Computed values

| formula | theory | remark | result |
|---|---|---|---|
| Σ9 (552)/(-1-12)[1-10] asymmetric tilt grain boundary in bcc W | RPBE | the same calculation in r2SCAN missed its lab check | grain boundary formation energy 2.526 J/m^2 |
| the asymmetric 25.3° tilt grain boundary about [0001], (1 -1 0 0)/(7 -4 -3 0) in hcp Ru | RPBE | not checked against measurements | GBE 1.88 J/m^2 |
| (221)[1-10] STGB in C11b WSi2 | RPBE | not checked against measurements | grain boundary formation energy 1.646 J/m^2 |
| the asymmetric 52.2° grain boundary (5 -11 3)/(-5 -9 7) (Σ31) in CsCl-type RhAl | RPBE | not checked against measurements; may depend on the cell's size | GBE 1.44 J/m^2 |